First-principles data

Within LDA+U, MnGeO2 (Cmc21) (+2% biaxial strain in the (010) plane) is found to have a largest local spin magnetic moment μ_spin of 4.596 μ_B.
Within mBEEF, ULi3O4 (I4/mmm) is found to have a largest local spin magnetic moment μ_spin of 1.074 μ_B.
chromium selenide bromide (C2/m) (lattice parameters set to CrTeBr values) was studied in HLE17, where its largest local spin magnetic moment μ_spin equals 3.673 μ_B.
MnZnF4 (P21212) was studied in HSE06, where its largest local spin magnetic moment μ_spin equals 4.455 μ_B and its total energy with respect to the Pnc2-ordered phase equals 1.548 meV atom⁻¹.
Within r²SCAN, CuVF6 (R-3) (on the lattice of CrVF6) is found to have a largest local spin magnetic moment μ_spin of 0.000 μ_B.
MnTiO4 (P21/c) (under biaxial strain of +2% in the (001) plane) was studied in WC, where its largest local spin magnetic moment μ_spin equals 2.525 μ_B.
Co3RuGeSi3 (R3) (under biaxial strain of -3% in the (0001) plane) was studied in AM05 (remark: doubtful: the smearing may have much effect on the result), where its largest local spin magnetic moment μ_spin equals 0.001 μ_B.
Within LDA+U, VMgO3 (Cmcm) is found to have a largest local spin magnetic moment μ_spin of 1.050 μ_B.